When Ga_Zn in kesterite-type Cu2ZnGeS4 (1 in every 4 substituted) is calculated with r2SCAN, the cell parameter a is 5.335 Å, the cell parameter along the c axis is 10.54 Å, the doped-site bond distance d_avg, averaged over the 4 nearest neighbours is 2.310 Å and the relative change in mean atomic volume is 1.231 %.
We ran r2SCAN on TiNbVSn [F-43m] (remark: doubtful) and found that its cell parameter a is 6.521 Å, its mass per unit volume is 7.436 g cm⁻³, its average nearest-neighbour interatomic distance is 2.824 Å and its min. internuclear distance is 2.824 Å.
We ran r2SCAN+D3(BJ) on S_Cl in SrH4O2Cl2 [C2/c] (1 in every 8 substituted) and found that its cell parameter a is 11.92 Å, its unit-cell parameter b is 6.437 Å, its cell parameter along the c axis is 6.524 Å, its doped-site bond distance d_avg, averaged over the 2 nearest neighbours is 2.153 Å and its relative change in mean atomic volume is 1.211 %.
We ran r2SCAN+rVV10 on Pd substituting for Se (site 1 of 2) in γ-InSe [R3m] (7.14% Pd) and found that its cell parameter a is 3.995 Å, its cell parameter along the c axis is 24.38 Å, its doped-site bond distance d_avg, averaged over the 3 nearest neighbours is 2.656 Å and its relative change in mean atomic volume is -4.628 %.
We ran HSE06 on Br_S in Cs2CdS2 [Ibam] (1 in every 12 substituted) and found that its cell parameter a is 7.785 Å, its unit-cell parameter b is 14.00 Å, its cell parameter along the c axis is 6.689 Å and its relative change in mean atomic volume is 2.680 %.
When Hf5Si3 [P63/mcm] is calculated with PBEsol, the cell parameter a is 7.818 Å and the cell parameter along the c axis is 5.440 Å. As measured, it has a = 7.888, c = 5.557 Å (D8_8 hexagonal).
When Sn_W (11-fold site) in WAl4 [Cm] (1 in every 6 substituted) is calculated with r2SCAN, the cell parameter a is 5.308 Å, the unit-cell parameter b is 17.80 Å, the cell parameter along the c axis is 5.252 Å, the doped-site bond distance d_avg, averaged over the 11 nearest neighbours is 2.924 Å and the relative change in mean atomic volume is 2.911 %.
We ran r2SCAN on Ca_Sc in rock-salt ScN (1 in every 27 substituted) and found that its cell parameter a is 4.512 Å, its doped-site bond distance d_avg, averaged over the 6 nearest neighbours is 2.356 Å and its relative change in mean atomic volume is 0.943 %.
When Rh substituting for Ti (11-fold site) in Ti [P6/mmm] (1 in 36) is calculated with r2SCAN, the cell parameter a is 4.553 Å, the cell parameter along the c axis is 2.828 Å, the doped-site bond distance d_avg, averaged over the 11 nearest neighbours is 2.878 Å and the relative change in mean atomic volume is -0.527 %.
When Pt substituting for Cu in Cu2CdGeTe4 [I-42m] (1 in 8) is calculated with r2SCAN, the cell parameter a is 6.165 Å, the cell parameter along the c axis is 12.12 Å, the doped-site bond distance d_avg, averaged over the 4 nearest neighbours is 2.604 Å and the relative change in mean atomic volume is 0.472 %.
We ran r2SCAN on Hf_Y in perovskite YGaO3 [Pnma] (12.5% Hf doping) and found that its cell parameter a is 5.574 Å, its unit-cell parameter b is 7.585 Å, its cell parameter along the c axis is 5.241 Å, its doped-site bond distance d_avg, averaged over the 8 nearest neighbours is 2.304 Å and its relative change in mean atomic volume is 0.944 %.
We ran r2SCAN on Co substituting for Cu in BaCuBiSe3 [P-1] (1 in 6) and found that its cell parameter a is 4.213 Å, its unit-cell parameter b is 9.027 Å, its cell parameter along the c axis is 9.227 Å, its doped-site bond distance d_avg, averaged over the 6 nearest neighbours is 2.617 Å and its relative change in mean atomic volume is 0.140 %.
We ran r2SCAN on Y_Ti in MoSi2-type Ti2Pd (1 in every 18 substituted) and found that its cell parameter a is 3.130 Å, its cell parameter along the c axis is 10.02 Å, its doped-site bond distance d_avg, averaged over the 14 nearest neighbours is 3.031 Å and its relative change in mean atomic volume is 2.691 %.
We ran r2SCAN on Ta2WMoCo8 [P3m1] and found that its cell parameter a is 4.737 Å and its cell parameter along the c axis is 7.756 Å.
We ran r2SCAN on Ta2Nb5 [I4/mmm] and found that its cell parameter a is 3.303 Å, its cell parameter along the c axis is 23.13 Å, its mass per unit volume is 10.87 g cm⁻³, its average nearest-neighbour interatomic distance is 2.858 Å and its min. internuclear distance is 2.855 Å.
We ran r2SCAN on SrRh6GeAs3 [P-6m2] and found that its cell parameter a is 7.234 Å and its cell parameter along the c axis is 3.830 Å.